First-principles data

crystal; space group; case; theory; remark; result
tetragonal TiBaO₃; -; niobium atom occupying a titanium lattice site, in the growth that favours it most; r2SCAN with HSE06 band edges; "further charges may be stable; By its imaginary polar vibration the perfect crystal would distort at 0 K, and these numbers are for the undistorted form"; formation energy (EF = Eg/2) -1.37 eV
tetragonal FeCoMgO₄; #91; -; r2SCAN+U; -; formation energy per atom -1.9 eV/atom